Simulation summary

formula  symmetry  system  functional  remark  result
YHOSe  P2_1/m  -1.5% biaxial strain in the (001) plane  hybrid DFT (HSE06)  -  volume 16.5 A^3/atom
Tl2ZrF6  P-3m1  -  vdW-DF2  -  volume 18.0 A^3/atom
BaCa2Mg  Fm-3m  -  SCAN  doubtful  average Fermi velocity 3.586 10⁵ m/s
Cu2HfCa  P4/mmm  -  WC  -  formation energy per atom -0.08 eV per atom
V4NbHf  F-43m  -  DFT (r2SCAN)  -  volume 15.6 A^3/atom
Ni2ZrSc  Fm-3m  -  DFT (PBEsol)  -  lowest q = 0 optical phonon frequency ν_opt (minus sign if imaginary) 68.91 cm⁻¹
Cu2Al2S2TeSe  P1  -  DFT (PBEsol)  -  lowest q = 0 optical phonon frequency ν_opt (minus sign if imaginary) 68.35 cm⁻¹
TiPt2In  P4/mmm  on the lattice of ScPt2In  hybrid DFT (HSE06)  without LO-TO splitting  highest Γ-point phonon frequency 255 cm⁻¹